Within GW (G₀W₀@PBE), hexagonal C₂GeSi in P-6m2, No. 187 is found to have a calculated band-gap energy of 2.0 eV.